First-principles data

We ran r2SCAN meta-GGA on Rb2Cr2NpS6 [C2/m] and found that its occupied Np 5f band centre relative to the VBM is -0.52 eV, its S 3p orbital occupancy per atom is 4.7 and its occupied S 3p band centre relative to the VBM is -2.46 eV.
We ran r2SCAN meta-GGA on MgGaAs [C2] and found that its occupied As 4p band centre relative to the VBM is -3.01 eV.
We ran r2SCAN+rVV10 on tetradymite (Bi14Te13S8) and found that its occupied Te 5p band centre relative to the VBM is -2.16 eV, its S 3p orbital occupancy per atom is 4.7 and its occupied S 3p band centre relative to the VBM is -2.67 eV.
When CsTbHgSe3 [Cmcm] is calculated with r2SCAN+rVV10, the occupied Se 4p band centre relative to the VBM is -1.77 eV.